Simulation summary

Crystal & Case & Theory & Remark & Result \\
\hline
Ge–F bond-breaking reaction of Ge(OH)3-F with HF in water & with 3 extra explicit water molecules and 1 M etchant, via an associative route other than the lowest route identified & ωB97M-V/C-PCM//B3LYP-D4 & this method missed its lab check & maximum Gibbs energy rise from the reactants or any minimum to a later transition state at 25 °C 35.3 kJ/mol \\
HF-induced Si–H bond breaking in the silicon model cluster SiH(SiH3)(OH)–H in water & 3 extra explicit H2O, [etchant] = 1 M, associative pathway & PBE0-D3(BJ)/SMD//B3LYP-D4 & this method missed its lab check & maximum Gibbs energy rise from the reactants or any minimum to a later transition state at 25 °C 56.2 kJ/mol; log10 k (Eyring, per bond, k in s⁻¹, 25 °C, 1 M etchant) 2.9 \\
aqueous reaction of H3PO4 with TiF3-NH2 (a model cluster for the oxidised surface of titanium nitride) that breaks the Ti–N bond & 3 additional explicit waters, etchant concentration 1 mol L⁻¹, via initial coordination of the entering ligand to the metal, not the lowest route located & LC-ωPBE-D3(BJ)/SMD//B3LYP-D4 & this method missed its lab check; the metal has fewer neighbors than in many solids, so may react far more easily than its film; the metal may hold too few waters; ωB97M-V's barriers on metals are below measured ones & maximum Gibbs energy rise from the reactants or any minimum to a later transition state at 25 °C 50.6 kJ/mol \\
H3PO4-assisted Si-Ge hydrolysis step in aqueous etching of SiGe (modeled by the SiH(GeH3)(OH)-GeH3 cluster) & 1 M etchant, +3 explicit H2O, direct reaction, no adduct formed & r2SCAN-D4/SMD//B3LYP-D4 & this method missed its lab check; ωB97M-V's barriers for Ge and SiGe are far above those from measured etch rates & maximum Gibbs energy rise from the reactants or any minimum to a later transition state at 25 °C 90.7 kJ/mol; log10 k (Eyring, per bond, k in s⁻¹, 25 °C, 1 M etchant) -3.1 \\